First-principles data

Within r2SCAN+rVV10, TiWO5 in C2/m is found to have an energy of formation of -2.71 eV/atom.
Within HSE06, Ho8Ga15Sb in P-6m2 is found to have an energy of formation of -0.70 eV/atom.
Within r²SCAN, CaPdAlSi2 in I-4m2 is found to have an energy of formation of -0.66 eV/atom.
WNiSi in Pnma was studied in r²SCAN, where its energy of formation equals -0.35 eV/atom.
Cs4KTiWO3F9 in Pm was studied in r²SCAN, where its energy of formation equals -3.08 eV/atom.
Within r2SCAN+rVV10, Sr7Pb2Ta2N6 in C2/c is found to have an energy of formation of -1.07 eV/atom.
Within r2SCAN+rVV10, Sn3GeS8 in R-3m is found to have an energy of formation of -0.44 eV/atom.
Within r²SCAN, Mg5In2Ga4O8(PO4)4 in C2/m is found to have an energy of formation of -2.44 eV/atom.
When SiC (β, cubic, F-43m) is measured, the formation enthalpy is -65.3 kJ/mol (298 K). silicon carbide in P-6m2 was studied in HSE06, where its energy of formation equals -0.14 eV/atom.
Within r²SCAN, Ca2AsI in R-3m is found to have an energy of formation of -1.65 eV/atom.
BeB12H12 in C2/c was studied in r²SCAN, where its energy of formation equals -0.21 eV/atom.
Within r²SCAN, LaCo4Ga in Cmmm is found to have an energy of formation of -0.14 eV/atom.
NaLi5LaSb3 in R3m was studied in r2SCAN+rVV10, where its energy of formation equals -0.89 eV/atom.
Within r²SCAN, ZrCu2P2 in Pnma is found to have an energy of formation of -0.62 eV/atom.
Within r²SCAN, PdTi39N40 in I4/m is found to have an energy of formation of -1.86 eV/atom.
RbMgBO3 in C2/m was studied in r²SCAN, where its energy of formation equals -2.57 eV/atom.
RbTm5S8 in C2/m was studied in r2SCAN+rVV10, where its energy of formation equals -2.34 eV/atom.
Within r²SCAN, CaLaGe3 in Fddd is found to have an energy of formation of -0.76 eV/atom.
Within HSE06, ScInHfO5 in Pnma is found to have an energy of formation of -2.89 eV/atom.
Sr4Ta2S9 in P321 was studied in r²SCAN, where its energy of formation equals -1.83 eV/atom.
silver β-alumina (AgAl11O17) was studied in r²SCAN, where its energy of formation equals -3.11 eV/atom.
Ir4ZnAl3 in Pmmm was studied in r²SCAN, where its energy of formation equals -0.88 eV/atom.
MgGa2GeN4 in Pmn21 was studied in r²SCAN, where its energy of formation equals -0.69 eV/atom.
Within r²SCAN, ScZr2Ti2N4 in C2/m is found to have an energy of formation of -1.85 eV/atom.